compound; symmetry; method; spread of the Wannier function used for tuning [Å²]
PtGe3O8; P-42_1m; an optimally tuned hybrid (PBE-based); 0.77